Simulation summary

rev-vdW-DF2//r2SCAN+rVV10 predicts that MeOH adsorbed on amorphous SiO2 with 4.1 OH per nm² (coverage 0.69 per nm², intact) (remark: the same calculation in r2SCAN+rVV10 missed its lab check; one small patch, and a learned potential made the glass; the surface is metastable, as it has a lower form) has an adsorption energy (negative if bound) of -0.87 eV.